Simulation summary

Crystal	Case	Theory	Remark	Result
gaseous trimethylaluminium dimer (Al2Me6)	C atom (bonded to 3 H and 2 Al; one of 2 alike), isolated molecule	HSE06 ΔSCF on r²SCAN+rVV10 geometries	its lab check passed, but lacked some of these elements	core-level C 1s binding energy (from the vacuum level, calibrated to one measured line) 290.19 eV; core-level C 1s binding-energy shift (relative to C bonded to 4 H in gaseous CH4) -0.65 eV
bare Rh(111) surface	C atom (in CH3AlCl; bonded to 3 H and Al) of reacted AlMe2Cl (split into CH3AlCl (on Rh) and CH3 (on Rh)), surface coverage 1.01 nm⁻²	RPBE ΔSCF on r²SCAN+rVV10 geometries	its lab check passed, but had no case like this; other products may be lower	core-level C 1s binding energy (from the Fermi level, calibrated to one measured line) 283.19 eV
surface-hydroxylated m-HfO2(-111) (2.3 OH_t and 2.3 OH_br per nm²)	C atom (in C9H17HfN2O3; bonded to 3 H and N; one of 4 alike) of the adsorbed product of the step O-Hf(C5H5)(NMe2)2* + O3 → O-Hf(NMe2)2(C5H5O3)* (earlier: HfCp(NMe2)3 binds at O-H and loses NMe2 as HNMe2), surface coverage 0.76 nm⁻²	PBEsol ΔSCF on r²SCAN+rVV10 geometries	its lab check passed, but had no case like this; the product may have lower forms	core-level C 1s binding energy (from the vacuum level of the adsorbate-free surface, calibrated to one measured line) 290.01 eV
a-Al2O3 (7.2 OH/nm²)	C atom (bonded to 2 H and 2 C) of intact adsorbed EtCOOH, surface coverage 0.90 nm⁻²	r²SCAN ΔSCF on r²SCAN+rVV10 geometries	one small patch, and a learned potential made the glass; the surface is metastable, as it has a lower form	core-level C 1s binding energy (from the vacuum level of the adsorbate-free surface, calibrated to one measured line) 291.17 eV
hydroxyl-covered monoclinic ZrO2(-111) with a bridging OH density of 4.5 × 10¹⁴ cm⁻²	C atom (in C6H17N2OZr; bonded to 3 H and N; one of 2 alike) of the adsorbed product of the step O-Zr(NEtMe)3* + H2O → O-Zr(NEtMe)2(OH)* + HNEtMe (earlier: Zr(NEtMe)4 binds at O-H and loses NEtMe as HNEtMe), surface coverage 0.75 nm⁻²	r²SCAN ΔSCF on r²SCAN+rVV10 geometries	its lab check passed, but had no case like this; the product may have lower forms	core-level C 1s binding energy (from the vacuum level of the adsorbate-free surface, calibrated to one measured line) 290.16 eV
Ir(111)-(2×2)-O (θ = 1/4, fcc sites)	C atom (bonded to 3 H and N; C-N 1.40 Å; one of 2 alike) of intact adsorbed SiMe2(NMe2)2, surface coverage 0.98 nm⁻²	PBEsol ΔSCF on r²SCAN+rVV10 geometries	its lab check passed, but had no case like this	core-level C 1s binding energy (from the Fermi level, calibrated to one measured line) 284.75 eV
bare AlN(10-10)	C atom (bonded to 3 H and Al; one of 2 alike) of intact adsorbed AlMe3, coverage 1.08 per nm²	HSE06 ΔSCF on r²SCAN+rVV10 geometries	its lab check passed, but had no case like this; at best metastable, as a reacted form is lower	core-level C 1s binding energy (from the vacuum level of the adsorbate-free surface, calibrated to one measured line) 287.93 eV
amorphous Si3N4 surface with 4.3 NH2 and 4.3 NH groups per nm²	C atom (in C5HF6O2, which has no bond to the surface; bonded to H and 2 C) of reacted hexafluoroacetylacetone (enol) (split into C5HF6O2 (with no bond to the surface) and H (on N)), surface coverage 0.86 nm⁻²	PBEsol ΔSCF on r²SCAN+rVV10 geometries	its lab check passed, but had no case like this; one small patch, and a learned potential made the glass; the surface is metastable, as it has a lower form; other products may be lower	core-level C 1s binding energy (from the vacuum level of the adsorbate-free surface, calibrated to one measured line) 288.47 eV